According to r2SCAN+rVV10 with the gap of HSE06, with independent particles, ordered In0.2Al0.8As (I-4) has a maximum principal long-wavelength index of refraction of 2.94 and an E_0 (Wemple-DiDomenico model) of 4.8 eV.
At the r2SCAN with the gap of HSE06, with independent particles level, SiO2 (Ibam) shows a maximum principal long-wavelength index of refraction of 1.51 and an E_0 (Wemple-DiDomenico model) of 15.3 eV.
At the r2SCAN with the gap of HSE06, with independent particles level, B22P3S4 (P-3m1) shows a maximum principal long-wavelength index of refraction of 2.57 and an E_0 (Wemple-DiDomenico model) of 7.8 eV.
At the r2SCAN+rVV10 with the gap of HSE06, with independent particles level, Al4AsP3 (Amm2) shows a maximum principal long-wavelength index of refraction of 2.73 and an E_0 (Wemple-DiDomenico model) of 5.7 eV.
According to r2SCAN with the gap of HSE06, with independent particles, AlBe8LiMg2N8 (C2/m) has a maximum principal long-wavelength index of refraction of 2.11 and an E_0 (Wemple-DiDomenico model) of 10.5 eV.
According to r2SCAN with the gap of HSE06, with independent particles, InS6Sb3 (Cmc21) has a maximum principal long-wavelength index of refraction of 3.26 and an E_0 (Wemple-DiDomenico model) of 3.9 eV.
At the r2SCAN with the gap of HSE06, with independent particles level, Ga2HfO7Sn (P-1) shows a maximum principal long-wavelength index of refraction of 1.96 and an E_0 (Wemple-DiDomenico model) of 10.3 eV.
According to r2SCAN with the gap of HSE06, with independent particles, Hf4O16Sn3Ti (P2) has a maximum principal long-wavelength index of refraction of 2.06 and an E_0 (Wemple-DiDomenico model) of 9.7 eV.
According to r2SCAN with the gap of HSE06, with independent particles, BiCaMgO6Sb (P21) has a maximum principal long-wavelength index of refraction of 2.07 and an E_0 (Wemple-DiDomenico model) of 8.7 eV.
At the r2SCAN+rVV10 with the gap of G₀W₀@r2SCAN, with independent particles level, La2S5Zr (Pnma) (gap: G0W0) shows a maximum principal long-wavelength index of refraction of 2.81 and an E_0 (Wemple-DiDomenico model) of 5.5 eV.
According to r2SCAN with the gap of HSE06, with independent particles, CaNb2O8Th (C2) has a maximum principal long-wavelength index of refraction of 2.14 and an E_0 (Wemple-DiDomenico model) of 9.0 eV.
According to r2SCAN with the gap of HSE06, with independent particles, γ-lanthanum metaborate has a maximum principal long-wavelength index of refraction of 1.81 and an E_0 (Wemple-DiDomenico model) of 13.8 eV.